DFT results

Within r2SCAN, Ga₂MoO₆ [No. 36] is found to have a net spin moment of 0.00 Bohr magnetons per atom.

TiTaMn2Ge2 [P-62m] was studied in r2SCAN, where its shear modulus G equals 85 GPa and its Young's modulus equals 212 GPa.

Sc3MgH6 [R-3m] was studied in r2SCAN, where its formation energy per atom equals -0.62 eV/atom.

Within r2SCAN, MnCoGe4 [I4/m] is found to have a maximum local moment m_max of 3.58 Bohr magnetons, a saturation magnetic polarisation Js of 0.12 T, a magnitude of the spin polarization at the Fermi level of 34 % and an energy of the lowest non-ferromagnetic order relative to the ferromagnetic state of -67 meV per magnetic atom.

Within r²SCAN+U, Fe3AlO6 [Pna21] is found to have a net spin moment of 0.50 Bohr magnetons per atom.

Within r2SCAN, Zn2Ga3MoO8 [P2221] is found to have a volume of 10.6 Å³ per atom.

Within HSEsol, KNa₂Sb [No. 59] is found to have a net spin moment of 0.00 Bohr magnetons per atom.

Cs₇KTl₄Mn₄Br₁₂Cl₁₂ [No. 8] was studied in r²SCAN+rVV10, where its calculated band gap Eg equals 0.26 eV.

BaFe₄As₄ [No. 25] (double counting: fixed, bands: r2scan, kelvin: 600) was studied in r²SCAN+DMFT at 600 K with a fixed double counting, where its minimum of the magnetic-ion character at the VBM and at the CBM (DMFT, 0 if gapless or if the gap is set by a wide band) equals 0.00 %.

Within PBEsol+DMFT at 600 K with a fixed double counting, paramagnetic, Mn₂Nb₉S₆ [No. 189] (double counting: fixed, bands: pbesol, kelvin: 600) is found to have a gap in the paramagnetic DMFT spectral function of 0.0 eV, a mass enhancement m*/m from DFT+DMFT of 1.21, a DMFT electronic specific heat coefficient per formula unit of 38.0 mJ/(mol K²), a long-time μ_loc (DMFT) of 0.32 Bohr magnetons and an instantaneous on-site magnetic moment m_inst (DMFT) of 1.97 Bohr magnetons.

A (10-10) slab of Co₃Ni₄B₃ [No. 186] was studied in r2SCAN, where its surface energy equals 2.37 J/m^2.

AlSbSiO₆ [No. 19] was studied in r²SCAN+rVV10, where its formation energy per atom equals -2.47 eV/atom.